| formula | case | functional | remark | shortest adsorbate–surface Cl–Ti distance [Å] |
|---|---|---|---|---|
| atomic Cl adsorbed on TiN(111), with a full layer of F in the places of the next N | θ = 1.08 nm⁻² | RPBE | an idealized termination; a bond of the surface opens | 2.51 |